Computed values

Q: What does r2SCAN give for Nb5VPt2 (space group P-4m2)?
A: The shear modulus is 95.2 GPa, the Young's modulus E is 248 GPa, the Poisson ratio is 0.30, the D_calc is 11.2 g/cm³, the bulk modulus is 210 GPa and the elastic anisotropy index Aᵁ is 0.50.

Task: estimate the r2SCAN+rVV10 result for La₆SeS₅ (space group C2/m).
Answer: average partial charge on lanthanum by Bader partitioning 1.57 e, average partial charge on selenium by Bader partitioning -1.49 e and average partial charge on sulfur by Bader partitioning -1.58 e

Q: What does r2SCAN+rVV10 give for SnPb₂Cs₃Cl₉ (space group P3̄m1)?
A: The centroid of the occupied Sn 5s PDOS (E_VBM = 0) is -5.40 eV, the Sn 5p orbital occupancy per atom is 1.4, the Cl 3p orbital occupancy per atom is 5.6 and the centroid of the occupied Cl 3p PDOS (E_VBM = 0) is -3.61 eV.

Task: estimate the r2SCAN+U result for CrAl₇Bi₄O₁₈ (space group P2).
Answer: single-crystal elastic constant C11 181 GPa, single-crystal elastic constant C12 62.3 GPa, single-crystal elastic constant C13 88.1 GPa, single-crystal elastic constant C22 253 GPa, single-crystal elastic constant C23 69.6 GPa and single-crystal elastic constant C33 206 GPa

Q: What does r2SCAN+rVV10 give for C₁₅H₁₃FO₃S (space group P1̄)?
A: The V/N is 9 Å3/atom.

Task: estimate the r2SCAN result for ZnNi₉Nb₂ (space group P4/mmm).
Answer: size of the Zn NMR quadrupolar coupling CQ 1.02 MHz and highest ν_NQR(Zn) 0.306 MHz

Task: estimate the r2SCAN result for Pt₄La₃As₂ (space group C2/m).
Answer: plasma frequency 3.11 eV, vF,rms 4.97 ×10⁵ m/s, electrical resistivity times electron MFP 26.2 ×10⁻¹⁶ Ω m², smallest intraband plasma frequency 1.16 eV, maximum Drude plasma frequency 4.65 eV and resistivity–mean free path product along the best axis 12.0 ×10⁻¹⁶ Ω m²

Q: What does r2SCAN give for Hf2TaInC2 (space group P63/mmc)?
A: The Vzz(Hf) is 14.6 ×10²¹ V/m², the η of the EFG at Hf is 0.00, the size of the Hf NMR quadrupolar coupling CQ is 1187 MHz, the highest ν_NQR(Hf) is 254 MHz, the Vzz(Ta) is -6.37 ×10²¹ V/m² and the η of the EFG at Ta is 0.00.

Q: What does r2SCAN+rVV10 give for C3H3F3N4 (space group P21/c)?
A: The effective hole mass along the crystallographic c axis is 7.3 m_e and the effective mass of holes in the b direction is 7.4 m_e.

Task: estimate the HSE06 result for InPo (space group R3m).
Answer: calculated smallest direct band-gap energy Eg,dir 0.09 eV, calculated fundamental gap including spin–orbit effects 0.06 eV and calculated SOC-corrected minimum direct gap 0.14 eV

Q: What does r2SCAN give for Y3Ag4Si4 (space group Immm)?
A: The ⟨V_Bader⟩(Y) is 16.1 Å^3, the ⟨V_Bader⟩(Ag) is 21.5 Å^3 and the ⟨V_Bader⟩(Si) is 20.9 Å^3.

Task: estimate the r2SCAN + SOC result for Bi₂KCs₂Cl₉ (space group P321).
Answer: energy separation of the spin-split valence bands 4 meV, spin-orbit-induced spin splitting in the conduction band 26 meV and k-linear conduction-band spin-splitting coefficient 0.33 eV Å

Task: estimate the r2SCAN result for SrAsH (space group P2₁/m).
Answer: average partial charge on strontium by Bader partitioning 1.48 e, average partial charge on arsenic by Bader partitioning -1.10 e and average partial charge on hydrogen by Bader partitioning -0.37 e

Task: estimate the r2SCAN+rVV10 result for AgRbSeCl₆ (space group P312).
Answer: NN Se–Cl separation 2.42 Å, NN Ag–Cl separation 2.72 Å and NN Rb–Cl separation 3.22 Å

Task: estimate the r2SCAN result for MoGaInO₆ (space group P4₂nm).
Answer: CBM effective mass 0.88 m_e

Task: estimate the r2SCAN+rVV10 result for Tl₂AsF₅ (space group Cmcm).
Answer: VB1–VB2 splitting 0.04 eV